r2SCAN meta-GGA run on monoclinic O2Zr (P21/c, No. 14), defect pair of Ga replacing Zr and C replacing O, charge +3, at a 3-fold site of O, C1 symmetry, local vibrational mode: the highest of 3, an asymmetric O-C-O stretch (remark: its lab check passed, but had no case like this) finished: ¹²C→¹³C isotope shift of the harmonic frequency for the defect's C atom = -38.1 1/cm
r2SCAN meta-GGA run on B2Zr (P6/mmm, No. 191), Cl bound to the B vacancy, chlorine with 3 B and 6 Zr in its coordination shell finished: smallest ħω of the three localized Cl modes in a rigid host lattice = 22 meV, Cl vibrational energy ħω (middle of three modes, frozen host lattice) = 22 meV, highest vibrational mode energy ħω of Cl (host atoms fixed) = 35 meV